DFT results

compound  case  theory  remark  ΔE_seg,FS from interstitial bulk W, minimum-energy site on either fracture surface, negative if bound [eV]
C at the Σ7 (321)[-111] symmetric tilt grain boundary in bcc W  one solute atom per 0.94 nm²  r²SCAN  not checked against measurements  -2.18